Q: What does HSE06 hybrid DFT give for the (110) face of Ag₄HfMg₅ (P4/mmm) (4.5 Å film) (remark: doubtful: it includes the strain energy of another functional's geometry)?
A: The surface energy is 0.98 J/m².

Task: estimate the PET-OMat-S (machine-learned potential) result for the (110) face of BeGeSb₂ (I4̄2d) (8.2 Å film).
Answer: surface energy 0.66 J/m²

Q: What does DFT (PBEsol) give for the (100) face of AuClFrI₂ (I4/mmm) (16.2 Å film)?
A: The surface energy is 0.13 J/m².

Q: What does DFT (PBEsol) give for the (010) face of O₆SrTa₂ (C2/m) (3.9 Å film)?
A: The surface energy is 0.78 J/m².